Crystal  Space group  Method  Magnetic moment [μB/atom]
LaRh4Te  P-6m2  r²SCAN  0.00
Na4Fe7O12  C2  r²SCAN  0.00